Calculated properties

Q: What does LDA (VWN) give for MoWS2Se2 (space group P2/m) (remark: doubtful: it includes the strain energy of another functional's geometry)?
A: The mixing enthalpy with respect to Pnnm WSSe and Pnnm MoSSe is -1.809 meV atom⁻¹.

Task: estimate the GFN1-xTB (tight binding) result for MoW3S4Se4 (space group Pm) (remark: doubtful: it includes the strain energy of another functional's geometry).
Answer: mixing enthalpy with respect to Pnnm WSSe and Pnnm MoSSe -23.13 meV atom⁻¹